Simulation summary

[r²SCAN ΔSCF on r²SCAN+rVV10 geometries] bare W(110) slab, surface W atom (bonded to 10 W, and to Ti of the adsorbate; 0.1 Å below the adsorbate-free surface's top heavy atom; W-W 2.66 to 3.27 Å, W-adsorbate Ti 2.55 Å) beside the adsorbed product of the step Ti(NMe2)4 → Ti(NMe2)3* + NMe2*, coverage 0.88 per nm² (remark: its lab check passed, but had no case like this; the product may have lower forms): EB(W 4f7/2) (EF = 0, calibrated to one experimental line) = 30.70 eV, EB(W 4f7/2) − EB(substrate W 4f7/2) = -0.69 eV, initial-state term of ΔEB(W 4f7/2) relative to the substrate line = -0.62 eV, final-state component of the W 4f7/2 CLS (referenced to the substrate line) = -0.07 eV